First-principles data

## PbFCl-type NdSeF
PET-OMat-S (machine-learned potential) results
cell volume per atom: 19.8 A^3/atom

## LaRhPdIn₂ (P4/nmm, tetragonal), (100)-oriented surface, slab thickness = 9.1 Å
r2SCAN+rVV10 results
density of states within about 0.2 eV of the Fermi energy: 0.576 states/eV per atom

## Au5In (P4/mmm)
r2SCAN results
density of states within about 0.4 eV of the Fermi energy: 0.319 states/eV per atom

## ZrTi₆VN₄ (Amm2, orthorhombic), neutral v_N defect (next to 5 Ti and 1 V), 24-atom supercell, referenced to the pure elements
MS2 results
remark: doubtful: it includes the strain energy of another functional's geometry
formation enthalpy: 4.30 eV